| Compound | Space group | Method | ΔHf [eV per atom] |
|---|---|---|---|
| AsGa3Sb2 | No. 186 | PBEsol | -0.1 |